Compound, System, Functional, Remark, ΔE(quintet → triplet) excluding zero-point energy [eV]
gaseous FeOCl⁺, "quintet, cation of: chlorooxoiron", B2GP-PLYP-D3(BJ)//ωB97X-D3(BJ), "the triplet is spin-contaminated, so the true gap may differ much; spin-contaminated", 0.45
gaseous Ru(OH)⁻, "quintet, anion of: hydroxoruthenium", PBE0-D3(BJ)//ωB97X-D3(BJ), "the triplet is spin-contaminated, so the true gap may differ much; a ground state's spin is unsure", 0.19
gaseous MoF3⁻, "quintet, anion of: molybdenum trifluoride", PBE0-D3(BJ)//ωB97X-D3(BJ), a ground state's spin is unsure, 0.22
gaseous FeOF2, name: difluorooxoiron, ωB97M-V//ωB97X-D3(BJ), "the triplet is spin-contaminated, so the true gap may differ much", 0.30
gaseous Fe(iPr-amd)⁻, "quintet, anion of: (N,N'-diisopropylacetamidinato)iron", PBE0-D3(BJ)//ωB97X-D3(BJ), "the triplet is spin-contaminated, so the true gap may differ much", 0.63
gaseous NiOF⁺, "quintet, cation of: fluorooxonickel", r2SCAN-D4//ωB97X-D3(BJ), "the triplet is spin-contaminated, so the true gap may differ much; a ground state's spin is unsure", 0.38
gaseous MnCp(OH)⁺, "quintet, cation of: (cyclopentadienyl)(hydroxo)manganese", B2GP-PLYP-D3(BJ)//ωB97X-D3(BJ), spin-contaminated, 0.42
gaseous WCp⁺, "quintet, cation of: (cyclopentadienyl)tungsten", B2GP-PLYP-D3(BJ)//ωB97X-D3(BJ), a ground state's spin is unsure; the ion may have a lower form, -0.04